Calculated properties

## gaseous WCpH2⁻, triplet, anion of: (cyclopentadienyl)dihydridotungsten
ωB97X-D3(BJ) results
Hirshfeld charge on the W atom: -0.05 e
Hirshfeld charge on the cyclopentadienyl ligand: -0.50 e
least positive Hirshfeld charge on one lone H on the central W: -0.23 e
most positive Hirshfeld charge on one lone H on the central W: -0.22 e
Hirshfeld spin population on the W atom: 1.67
Hirshfeld spin population on the cyclopentadienyl ligand: 0.26

## a-InGaZnO4 (low density, 5.53 g/cc), Ga atom (bonded to 4 O at 1.83 to 1.93 Å), defect-free, quenched sample 5
LAK on r²SCAN geometries results
remark: such values missed their lab check; a learned potential made the glass
quadrupole coupling C_Q of ⁷¹Ga: 14.9 MHz

## bare (0001) face of cobalt, reaction MoO2Cl2 → MoO2Cl* + Cl* at a full inhibitor layer of (dimethylamino)trimethylsilane (bound by SiMe3(NMe2) → SiC5H14N* + ½ H2; 2.0 per nm²), 1.47 nm² cell, gas at 10 Pa
transition-state theory on rev-vdW-DF2//r²SCAN+rVV10 results
remark: not checked against measurements; from a constrained structure, not a true saddle; the product can fall back, so it assumes a further step that takes 1 s; with estimated vibrations
log10 of the net rate per site in s⁻¹, ignoring competing reactions (250 °C): 3.0
log10 of the net rate per site in s⁻¹, ignoring competing reactions (400 °C): 2.4
log10 of the net rate per site in s⁻¹, ignoring competing reactions (550 °C): 1.9

## polar o-phase of HfO2 (Pca2₁), (011) film at 0% biaxial strain, single domain, axis 1 the long one and 3 along the polarization as counted from fluorite
r²SCAN+rVV10 results
remark: not checked against measurements
piezoelectric constant e33: -1.40 C/m²
piezoelectric constant e31: -1.56 C/m²
piezoelectric constant e32: -1.44 C/m²
piezoelectric constant e15: -0.23 C/m²
piezoelectric constant e24: 0.64 C/m²